DFT results

r2SCAN+rVV10 gives the (100) surface of Mg$_{2}$CdZn$_{2}$Te$_{5}$ (magnesium cadmium zinc telluride) (I$\bar{4}$m2) (Mg$_{2}$CdZn$_{2}$Te$_{5}$-terminated, with Mg$_{2}$CdZn$_{2}$Te$_{5}$ beneath) a mean in-plane tensile surface stress of 0.3 N/m.
r2SCAN+U predicts that the (010) surface of Rb$_{8}$Fe$_{2}$O$_{7}$ (rubidium iron oxide) (P2$_{1}$/c) (Rb-terminated, with Rb, O, FeO$_{2}$, Rb, Rb, O, Rb, Rb, FeO$_{2}$, O, Rb, Rb, Rb, Rb, O, FeO$_{2}$, Rb and Rb beneath) has a mean in-plane tensile surface stress of 0.6 N/m.